* TaW4Mo4 in I4/mmm, (100) face, 14.2 Å slab: HSE12s (remark: doubtful: it includes the strain energy of another functional's geometry) surface energy σ 4.20 J/m2
* NbWMo2 in Immm, (100) face, 6.3 Å slab: HSE06 (remark: doubtful: it includes the strain energy of another functional's geometry) surface energy σ 3.75 J/m2
* Ti6CoCu5 in Cmm2, (010) surface, 19.4 Å film: r²SCAN surface energy σ 1.80 J/m2
* BeAg2SnS4 in I-4, (100) surface, 11.3 Å film: HISS (remark: doubtful: it includes the strain energy of another functional's geometry) surface energy σ 0.81 J/m2
* SrCaNF in R3m, (11-20) surface, 9.0 Å film: r2SCAN+SOC surface energy σ 1.13 J/m2
* Pd6Cu5Ge in Cmmm, (010) face, 6.3 Å slab: PET-OMAD-S (machine-learned potential) surface energy σ 1.62 J/m2
* Cd2P3I in C2/c, (010) face, 4.6 Å slab: HSEsol (remark: doubtful: it includes the strain energy of another functional's geometry) surface energy σ 0.74 J/m2
* Hf2MoRu in P4/mmm, (110) face, 6.8 Å slab: PBEsol surface energy σ 2.57 J/m2
* Zr3Ta2AlC2 in P3m1, (11-20) face, 7.9 Å slab: SevenNet-0 (machine-learned potential) surface energy σ 2.04 J/m2
* CoNi3Cu2 in Pmn2_1, (100) face, 7.4 Å slab: EAM (force field) surface energy σ 1.94 J/m2
* NpSi in Cmcm, (001) face, 10.2 Å slab: PBEsol surface energy σ 1.74 J/m2
* Pd7Cu4Ga in P-3m1, (10-10) face, 3.7 Å slab: HISS (remark: doubtful: it includes the strain energy of another functional's geometry) surface energy σ 1.48 J/m2